Computed values

Formula & Space group & Case & Theory & Ground-state Bader charge of As [e] & Bader charge difference Δq of As (defective minus pristine crystal) [e] \\
\hline
zinc-blende GaAs & F-43m & interstitial Mo, charge 0, atom: As with 4 Ga at 2.44 to 2.51 Å and 1 Mo at 2.86 Å, 2.9 Å from the defect & DFT-r2SCAN & -0.73 & -0.06 \\